a-InGaZnO₄ obtained at a quenching rate of 270 K ps⁻¹, O atom (bonded to 2 In and 1 Ga at 1.82 to 2.20 Å), defect-free, quenched sample 2 by HSE06 on r2SCAN geometries (remark: such values missed their lab check; a learned potential made the glass) -> ¹⁷O C_Q 5.81 MHz